Q: What does PBEsol ΔSCF on r2SCAN+rVV10 geometries give for an F atom (bonded to Hf of the surface) of reacted SiMe3F (split into C3H9Si (on O) and F (on Hf)) on clean m-HfO₂(-111) (surface coverage 0.76 nm⁻²) (remark: not checked against measurements; other products may be lower)?
A: The core-level F 1s binding-energy shift (relative to F bonded to Si in gaseous SiMe3F) is -2.64 eV.